First-principles data

Zr₄VCN₄ (Cm), Sn_Zr (site 4 of 4), 1-in-12 replacement | PBEsol | near-Fermi-level density of states (DOS, window half-width ≈ 0.4 eV): 0.385 states/eV per atom
Zn6TeSe5 (C2) | PBEsol | heat of formation: -0.47 eV atom⁻¹
Cd₅STeSe₃ (Cm) | r2SCAN | volume per atom: 23.6 A^3/atom
LaPdAgSn₂ (P4/nmm), Hᵢ⁰, 30-atom supercell | r2SCAN+SOC | near-Fermi-level density of states (DOS, window half-width ≈ 0.4 eV): 0.382 states/eV per atom
LaRhPdGa₂ (I4̄m2) | optB88-vdW | near-Fermi-level density of states (DOS, window half-width ≈ 0.4 eV): 0.648 states/eV per atom
SrPdIn (Pnma) | HSE06 | calculated VBM–CBM gap: 0.00 eV
SrAgAl₂Si (1 0 0) (Imm2), t_film = 6.3 Å | r2SCAN+SOC (remark: doubtful) | near-Fermi-level density of states (DOS, window half-width ≈ 0.2 eV): 0.549 states/eV per atom
ordered Ba₀.₅Sr₀.₅Au₂, (100)-oriented film, ~7 Å thick ({11-20} of the parent hexagonal lattice), outermost Au replaced by Ni | r2SCAN (remark: doubtful) | E_vac − EF: 3.13 eV
Al₂InGaP₃Sb (Amm2) | r2SCAN | aggregate compressional wave velocity VP: 5.715 km/s | polycrystalline shear wave velocity: 3.249 km/s | elastic Debye temperature θD: 374.2 K
ScCu₈Sn₃ (P3m1), Cu_Sn⁰ (next to 12 Cu, 1 Sc and 3 Sn), 36-atom supercell | PBEsol | near-Fermi-level density of states (DOS, window half-width ≈ 0.4 eV): 0.338 states/eV per atom
Li₃IrO₄ (P1̄), V_Li⁰ (site 1 of 2), 32-atom supercell | LDA (remark: doubtful: the moment doesn't fit the electron count, so bands are partly filled on this k-mesh) | total spin moment per cell: 0.517 Bohr magnetons | maximum local spin moment: 0.810 Bohr magnetons
ordered AlAs₀.₇₅Sb₀.₂₅ (I2₁2₁2₁) | HSEsol | calculated maximum gap around the Fermi energy: 1.843 eV | calculated electronic gap between occupied and empty levels: 1.843 eV
CsPbTlBr₆ (112̄0) (P312), t_film = 11.3 Å | PBEsol+D3(BJ) | calculated smallest valence-to-conduction band gap at the same k-point: 1.576 eV
FePtCu (Imm2) | PBEsol | lowest zone-center optical phonon frequency (negative if imaginary): 140.0 1/cm
NiCu₄Al₂ (Cm) | EAM (force field) | VRH shear modulus G: 19.12 GPa | VRH Young's modulus: 53.10 GPa | ν_VRH: 0.389 | aggregate compressional wave velocity VP: 4.003 km/s | polycrystalline shear wave velocity: 1.707 km/s | elastic Debye temperature θD: 242.7 K
CdZn₃S₃Se (Amm2), Te_S (next to 4 Zn), 1-in-12 replacement | r2SCAN | lattice parameter a: 3.953 Å | length of lattice vector b: 7.993 Å | cell length c: 11.26 Å | mean dopant-site bond length (CN = 4): 2.624 Å | per-atom volume change ΔV/V0: 2.320 %
SnHgS₂ (112̄0) (P3̄m1), t_film = 5.4 Å | TM | E_vac − E_CBM: 4.39 eV
ScZrP₂ (P4/mmm), Sb_P (next to 2 Sc and 4 Zr), 1-in-16 replacement | HSE06 | near-Fermi-level density of states (DOS, window half-width ≈ 0.4 eV): 0.266 states/eV per atom
MgCdSeTe (Cc) | TM | hole effective mass (harmonic mean over directions): 0.372 m_e
TaSn2S2Se4 (C2/m), sheet, 1 layer | rev-vdW-DF2 | heat of formation: -0.44 eV atom⁻¹
CaCuO2 (P4/mmm), Nb substituting for Cu, 1 in 8 | N12 (remark: doubtful: it includes the strain energy of another functional's geometry) | substitution energy E_sub: -3.50 eV
Zn4SeTe3 (P3m1), neutral Zn interstitial, 32-atom cell, from the pure elements | rSCAN (remark: doubtful: it includes the strain energy of another functional's geometry) | defect formation enthalpy ΔHf: 2.17 eV
PbSbO2Cl (Cmcm) | r2SCAN (remark: doubtful: it includes the strain energy of another functional's geometry) | heat of formation: -1.49 eV atom⁻¹
La5Sn2Ge (Pbam) | HSE06 (remark: doubtful: it includes the strain energy of another functional's geometry) | heat of formation: -0.85 eV atom⁻¹
Ti6MnP2 (P31m), V substituting for Ti (12-fold site), 1 in 18 | HSE06 (remark: doubtful: the cells may differ in a second way, such as a distortion that only some of them made, so their differences needn't come from the stated change) | substitution energy E_sub: -0.36 eV
VNi₂Zn₃ (P4/mmm) | HSE06 | near-Fermi-level density of states (DOS, window half-width ≈ 0.4 eV): 0.395 states/eV per atom
1T-titanium diselenide, Y_Ti, 1-in-9 replacement | HSE06+D3(BJ) | near-Fermi-level density of states (DOS, window half-width ≈ 0.4 eV): 0.144 states/eV per atom
Pt₁₀PbGeP₂ (I4/mmm) | PBEsol | near-Fermi-level density of states (DOS, window half-width ≈ 0.4 eV): 0.418 states/eV per atom | largest normal-mode wavenumber at the simulation cell's Brillouin-zone center: 351.4 1/cm
Y₃Pt₄Ge₄ (C2/m), V_Pt⁰, 33-atom supercell | PBEsol | near-Fermi-level density of states (DOS, window half-width ≈ 0.4 eV): 0.430 states/eV per atom
MnFeAl2 (Cmcm) | PBEsol | lattice parameter a: 5.900 Å | length of lattice vector b: 5.588 Å | cell length c: 5.830 Å | calculated density: 5.692 g/cm3 | mean distance to the closest neighbouring atom: 2.493 Å | minimum interatomic distance: 2.490 Å
Pt₂Ni₂CuRu₃ (I4mm) | rVV10 (remark: doubtful: it includes the strain energy of another functional's geometry) | energy of mixing ΔE_mix (reference states: PtNiCu₂ and PtNiRu₂, both in space group P4mm): 107.1 meV per atom
Sr2NiO3Cl (P4/nmm), (100) surface, 9.5 Å film | r2SCAN+rVV10 | near-Fermi-level density of states (DOS, window half-width ≈ 0.2 eV): 0.163 states/eV per atom | spin polarization near the Fermi level: 64.07 % | maximum local spin moment: 1.001 Bohr magnetons